First-principles data

PET-OMat-S (machine-learned potential) gives Fe$_{3}$NiAu$_{4}$ (P2/m, No. 10) (remark: doubtful: the cell and its end members may not have kept one structure) a mixing energy relative to Fe$_{3}$Ni$_{5}$ and Fe$_{3}$Au$_{5}$ in the P2/m structure of 6.791 meV/atom.